First-principles data

monoclinic AgAu2Ba8Ni (space group P2/m, monoclinic) was studied in r²SCAN, where its formation energy from the elements equals -0.3 eV/atom.

monoclinic NiPSc (space group P2_1/m, monoclinic) was studied in r²SCAN, where its solar absorptance αs (opaque) equals 52 %, its luminous transmittance T_lum for a 10 nm thin film equals 24 %, its spectral width of the hyperbolic regime equals 0.00 eV and its mean interband ε″ (800–2500 nm) equals 19.

Within r2SCAN+U, Li2FeV(PO4)2F2 (space group P-1) is found to have a formation energy from the elements of -2.6 eV/atom.

cubic Bi4Mn6O19 (space group I23, cubic) was studied in r2SCAN+U, where its electron occupation of the 6s subshell per bismuth atom equals 1.8, its occupied Bi 6s band center relative to the Fermi level equals -8.66 eV, its electron occupation of the 6p subshell per bismuth atom equals 1.2, its occupied Bi 6p band center relative to the Fermi level equals -3.79 eV, its electron occupation of the 3d subshell per manganese atom equals 4.8 and its occupied Mn 3d band center relative to the Fermi level equals -4.05 eV.